Computed values

Crystal & Space group & System & Functional & Remark & Result \\
\hline
CuAl$_2$(001) surface reaction AlI$_3$* → AlI$_2$* + I* (θ phase, Al-terminated slab, 8.2 at./nm² of preadsorbed Cl) & - & 1.46 nm² cell & RPBE//rev-vdW-DF2 & the surface itself rearranges; the layer rearranges into a higher form than its reference, and a lower one may exist; it binds differently on the clean surface; the clean surface's value is doubtful & energy of the transition state less that on the clean surface, both relative to the gas 2.40 eV \\
Al(N(CH3)2)Cp adsorbed on Al/Ru-terminated RuAl(110) & - & - & RPBE//rev-vdW-DF2 & the same calculation in rev-vdW-DF2 missed its lab check; an adsorbate's ring lies on the surface, and has nearly left its metal; some starts fell apart, so it may be short-lived & formation energy (against Al(s), CH4(g), NH3(g) and H2(g)) 7.55 eV \\
a-In–Ga–Zn–O with cation ratio In:Ga:Zn = 4:1:1 & - & O atom (bonded to 2 In, 1 Ga and 1 Zn; 3.11 Å from the defect) at an O vacancy (charge +2; the missing O was bonded to 2 In and 1 Ga; nearest metals In at 2.0 Å, Ga at 2.1 Å, In at 2.7 Å, Zn at 3.1 Å and Ga at 3.1 Å) & HSE06 on r2SCAN geometries & such values missed their lab check; a learned potential made the glass & quadrupole coupling C_Q of ¹⁷O 1.84 MHz \\
wurtzite GaN & P6$_3$mc, #186 & Mn-S pair (Mn$_{Ga}$–S$_{N}$), charge 0, Cs symmetry, local vibrational mode: the 2nd highest of 3, in a phonon gap & HSE06 at r2SCAN's lattice & its lab check passed, but had no case like this & harmonic wavenumber 409 cm-1 \\
bare bixbyite-type Y$_2$O$_3$(111) & - & reaction Y(OCH3)* + CH3OH(g) → Y(OCH3)2* + H* (on O) at a top Y atom (originally bonded to 5 O), 1.94 nm² cell & RPBE//r2SCAN+rVV10 & not checked against measurements; a state may be metastable & reaction energy of the ligand's uptake -1.03 eV \\
RuOF$_4$ adsorbed on H-precovered Ru(0001) with 11.8 H atoms per nm² & - & 1.02 nm² cell & r2SCAN+rVV10//rev-vdW-DF2 & the same calculation in rev-vdW-DF2 missed its lab check on clean surfaces & adsorption energy (negative if bound) -3.66 eV; change in adsorption energy from the clean surface (positive if weaker) 1.74 eV \\
Co & P6$_3$/mmc, #194 & F bound to a monovacancy, ferromagnetic, F next to 9 Co & RPBE & - & vibrational energy ħω of F in the fixed host (lowest of three modes) 18 meV; vibrational energy ħω of F in the fixed host (middle of three modes) 18 meV; vibrational energy ħω of F in the fixed host (highest of three modes) 25 meV \\
interstitial O near the interface of SiO2 on the polar faces of 4H-SiC & - & 0.6 Å into the amorphous SiO2 from interface 2, the C face, (000-1), of 4H-SiC against SiO2, bonded to 1 C + 2 Si at charge +2, bonded to 2 Si at charge -2, Fermi level at the VBM of 4H-SiC, against O2 molecules & HISS & one site in one model; not checked against measurements & formation energy (charge +1) -1.63 eV; formation energy (charge 0) -2.52 eV; formation energy (charge -1) 0.93 eV; formation energy (charge -2) 4.10 eV \\